Calculated properties

compound; case; method; remark; isotropic ⁷⁵As hyperfine coupling a [MHz]; axial ⁷⁵As hyperfine coupling b (A∥ = a + 2b) [MHz]
GaAs; Mn_Ga, charge 0, spin 2, about C3v symmetry, nucleus: As with 3 Ga at 2.43 to 2.44 Å and 1 Mn at 2.50 Å, 2.5 Å from the atom with the most spin, mean of 3 alike; r2SCAN on HSE06 geometries; "the isotropic part lacks core polarization; in a test radical the isotropic part was over 25% off the all-electron value"; 9.76; -2.89